First-principles data

Q: What does PBEsol give for Hg2S2Se2TeZn3 [Pm, No. 6] (remark: doubtful: it includes the strain energy of another functional's geometry)?
A: The energy of mixing from Hg2Zn3S3Se2 and Hg2Zn3Te3Se2 in the R3m structure is 12.73 meV/atom.

Task: estimate the r²SCAN result for Hg2Zn3Te2SSe2 [Cm] (remark: doubtful: it includes the strain energy of another functional's geometry).
Answer: energy of mixing from Hg2Zn3S3Se2 and Hg2Zn3Te3Se2 in the R3m structure 16.54 meV/atom